DFT results

Ba2ZrSnO6 [P4/mmm], -1% strain applied along the [001] axis
functional: PET-OMat-S (machine-learned potential)
volume: 15 Å³/atom

Ge2SSe [Pmc21]
functional: LDA
bulk modulus: 43 GPa